Calculated properties

At the LDA level, a sheet of GeSb2Se2Te2 (R3m) (1 layer) (remark: doubtful) shows an electron affinity χ of 5.18 eV.

According to PBE, the neutral H_i defect in Ga3Al2BAsSb5 (P1) (24-atom simulation cell) has a theoretical gap between the highest occupied and lowest unoccupied levels of 0.000 eV.

According to PBE, BaSrCuO3 (C2/m) has a volume per atom of 16.3 Å³ per atom.

At the PBEsol level, Sr2PbO4-type cadmium orthostannate(010) surface (14.9 Å thick film) shows a theoretical minimum direct band gap of 0.561 eV.

Experimentally, Fe0.60Ni0.40 (alloy, Fm-3m) has a bulk modulus of 129 GPa (paramagnetic-state modulus). At the MACE-MPA-0 (machine-learned potential) level, Fe3Ni2 (C2/m) shows a bulk modulus K of 183 GPa.

At the PBEsol level, CdHgZn3S5 (R3m) (remark: without LO-TO splitting) shows a highest Γ-point phonon frequency of 334 1/cm.

At the PBEsol level, a neutral Se-on-Pt antisite in PtSeTe (P3m1) (27-atom cell) (remark: doubtful: it relaxed to a cell whose proportions differ from the given one's by over 8%) shows an average DOS within approximately ±0.4 eV of the Fermi level of 0.369 states/eV per atom.

At the PBE level, the Bi_Se defect in MoNbS2Se2 (P-6m2) (1/8 substitution) shows an average DOS within approximately ±0.4 eV of the Fermi level of 0.308 states/eV per atom.

At the PBEsol level, the Cu_Zn defect in ordered Mg0.75Zn0.25O (C2/m) (1/4 substitution) shows a theoretical largest spacing between adjacent energy levels near the Fermi level of 2.064 eV and a theoretical gap between the highest occupied and lowest unoccupied levels of 0.000 eV.

At the HSE06@PBE level, the (110) surface of LiAsSe2 (C2/m) (5.4 Å film) shows an ionization potential of 5.27 eV.

According to PBEsol, Ta2Cr3NbC6 (Pmmm) has a theoretical band gap of 0.00 eV.

At the PBEsol level, CoNi2Si6 (P-3m1) shows an average DOS within approximately ±0.4 eV of the Fermi level of 0.194 states/eV per atom.